DFT results

* surface reaction CH3CH(CH3)OH_ads → CH3CH(CH2)OH_ads + H_ads on Ru(0001) with 2.0 × 10¹⁴ cm⁻² of preadsorbed CH2CHCHCH2, 1.02 nm² cell: RPBE//rev-vdW-DF2 change in apparent activation energy relative to the clean surface, both measured from the gas phase 0.48 eV